Calculated properties

When trisilylamine adsorbed on Si(110), with one H on each top Si atom (associative (non-dissociative) adsorption at 0.80 nm⁻²) is calculated with HSE06-D3//r2SCAN+rVV10 (remark: not checked against measurements), the adsorption energy (negative if bound) is -0.55 eV.
When NiCp(NO) adsorbed on Al/Ni-terminated NiAl(110) precovered with 4.3 C2H5 per nm² (0.94 nm² surface supercell) is calculated with rev-vdW-DF2 (remark: this method missed its lab check on clean surfaces; the layer rearranges into a higher form than its reference, and a lower one may exist), the adsorption energy (negative if bound) is -1.67 eV and the change in adsorption energy from the clean surface (positive if weaker) is 0.43 eV.